Calculated properties

Task: estimate the vdW-DF-cx result for a (0001)-oriented film of W3Nb4 (approximately 13 Å thick, {111} in cubic notation) (remark: doubtful).
Answer: density of states within about 0.2 eV of the Fermi level 0.794 states/eV per atom

Q: What does r²SCAN+SOC give for the (0001) facet of hexagonal Cu3Zr (space group P6_3/mmc) (film thickness 4.2 Å) (remark: doubtful)?
A: The density of states within about 0.2 eV of the Fermi level is 0.918 states/eV per atom.

Task: estimate the r²SCAN+SOC result for the (11-20) facet of hexagonal AgScGe (space group P-6m2) (film thickness 10.8 Å).
Answer: density of states within about 0.2 eV of the Fermi level 0.457 states/eV per atom

Q: What does PBEsol give for the (11-20) facet of rhombohedral RhLaSr2 (space group R3m) (film thickness 10.4 Å)?
A: The density of states within about 0.2 eV of the Fermi level is 0.857 states/eV per atom.

Q: What does PBEsol give for the (110) facet of orthorhombic IrTaSi (space group Pnma) (film thickness 9.7 Å)?
A: The density of states within about 0.2 eV of the Fermi level is 0.610 states/eV per atom.

Q: What does WC give for the (100) facet of tetragonal RuMnBaP2 (space group I-4m2) (film thickness 3.9 Å)?
A: The density of states within about 0.2 eV of the Fermi level is 0.746 states/eV per atom, the spin polarisation near the Fermi level is -15.65 % and the largest spin moment on one atom is 3.306 μB.

Q: What does PBEsol+SOC give for hexagonal thallium cobalt trichloride (space group P6_3/mmc)?
A: The density of states within about 0.2 eV of the Fermi level is 0.846 states/eV per atom, the largest spin moment on one atom is 2.448 μB and the largest orbital moment on one atom, in size is 0.251 μB.

Q: What does HSE06 give for the (11-20) surface of Nb4AlC2P (space group P-6m2) (7.9 Å film)?
A: The density of states within about 0.2 eV of the Fermi level is 0.483 states/eV per atom.